Simulation summary

Crystal  Space group  System  measured  Method  Remark  Result
ScMnAsO  P4/nmm  +0.5% biaxial strain in the (001) plane  -  PBEsol  -  density of states within about 0.2 eV of the Fermi level 0.354 states/eV per atom; spin polarisation near the Fermi level -38.58 %; largest spin moment on one atom 1.685 μB; energy relative to the unstrained cell 0.520 meV/atom; mean in-plane stress, positive in tension 1.005 GPa
Cu2ZnSnSe4  I-42m  uniaxial [110] strain of -1.6%  unstrained Cu2ZnSnSe4 (tetragonal, I-4): band gap 1.0 eV  HISS  -  computed band gap 1.20 eV
YBiSbInO6  R3  pressure: 2 GPa  -  r2SCAN  -  computed smallest direct gap 3.380 eV
In7PAs5Sb  R3m  -  -  PBEsol  -  elastic constant C44 22.60 GPa; Poisson's ratio (Hill average) 0.298; Vickers hardness (empirical estimate) 3.825 GPa; longitudinal speed of sound in a polycrystal 4.001 km/s; transverse speed of sound in a polycrystal 2.144 km/s; elastic Debye temperature 233.0 K
KYSSe  R3m  -  -  r2SCAN  -  mean electron mass 0.56 electron masses
Ge5Si  P3m1  uniaxial [0001] strain of -0.8%  -  r²SCAN0  doubtful: the run may have ended in a false, metastable or unconverged electronic or spin state  computed smallest direct gap 1.806 eV
YAgGa  P-6m2  -  -  optB86b-vdW  -  energy of formation -0.55 eV per atom
CsRbAuCl  F-43m  -  -  PBEsol  without LO-TO splitting  top optical phonon 87 cm⁻¹
InPO4  Cmmm  [010], [100] shear strain component = +3.6%  unstrained InPO4 (Cmcm): band gap 3.8 eV  HSE06  -  computed band gap 3.16 eV
MgAg2SnS4  P-42m  -  -  r²SCAN+D3(BJ)-ATM  doubtful  mean electronic relative permittivity 5.984; long-wavelength refractive index (mean over directions) 2.446
Pb2MgI6  P-31m  -  -  rev-vdW-DF2  -  hole mass (harmonic mean over directions) 0.659 m_e
Be2PAt  I-42d  -  -  r2SCAN  -  lowest optical phonon at the zone centre (negative if imaginary) 82.37 cm⁻¹; mean electronic relative permittivity 6.915; long-wavelength refractive index (mean over directions) 2.630
RbK2TlBr4  P2/m  -  -  HSE06  -  computed band gap 4.67 eV
ordered CdS0.25Se0.75  R3m  +2% biaxial strain in (0001), no Poisson relaxation  -  r2SCAN  -  computed band gap 1.01 eV
LaAu4  I4/mmm  -  -  PBEsol  without LO-TO splitting  top optical phonon 176 cm⁻¹
Zr4AgGa  I422  -2.4% uniaxial strain along [100]  -  PBEsol  -  density of states within about 0.2 eV of the Fermi level 1.126 states/eV per atom; energy relative to the unstrained cell 3.489 meV/atom; uniaxial stress, positive in tension -2.012 GPa
Ti4C2GeAl  P-6m2  -  -  PBEsol  -  resistivity at 300 K 17.0 μΩ cm
Fr2GeCl4  I4/mmm  -  -  r²SCAN+SOC  -  hole mass (harmonic mean over directions) 0.240 m_e
InAl5Sb6  C222  -  -  PBEsol  without LO-TO splitting  top optical phonon 328 cm⁻¹
Ta4Mn  I4/m  -  -  HSE06  -  density of states within about 0.2 eV of the Fermi level 0.605 states/eV per atom
NbMoGe2Si2  Amm2  -  -  r2SCAN  -  energy of formation -0.27 eV per atom
ordered Sn0.25Si0.25Ge0.5  Pm  uniaxial [010] strain of -1%  -  r2SCAN  -  lowest optical phonon at the zone centre (negative if imaginary) 49.13 cm⁻¹
Cd3SSe2  Cmc21  -  -  SOGGA11  -  energy of formation -0.60 eV per atom
rocksalt MgSe  -  uniaxial [111] strain of -3%  -  r2SCAN  -  static permittivity 16.1